First-principles data

a free-standing (101) film of 6 cation layers cut from rutile (P42/mnm) TiO2, 2×1 cell, with 2 HCl taken up on each face per 50 Å² cell / one-shot HSE06 on r²SCAN+rVV10 orbitals and geometries (remark: not checked against measurements; these methods wrongly put other TiO2 phases below rutile) / E_rel (refs. bulk P42/mnm rutile and free HCl, 0 K) 52.0 meV per cation